First-principles data

hexagonal La2O3 in P-3m1, Y on La's site next to interstitial O, charge -2, on the O site with 4 La at 2.37 to 2.45 Å, atom: Y with 5 O at 2.21 to 2.33 Å, part of the defect by HSE06 ΔSCF on r2SCAN geometries (remark: such values missed their lab check, which had only other elements) -> Y 3d BE shift referenced to the yttrium-on-lanthanum defect with charge 0 -0.60 eV
wurtzite AlN in P63mc, Ti on Al's site next to Y on Al's site, charge +1, atom: Y with 5 N at 2.15 to 2.96 Å, part of the defect by PBEsol ΔSCF on r2SCAN geometries (remark: such values missed their lab check, which had only other elements) -> Y 3d BE shift referenced to the yttrium-on-aluminum defect with charge 0 0.62 eV